| Compound | Symmetry | Case | Functional | Theoretical lowest direct bandgap [eV] |
|---|---|---|---|---|
| ordered CaS0.75Se0.25 | P4/mmm | at 1 GPa | WC | 2.020 |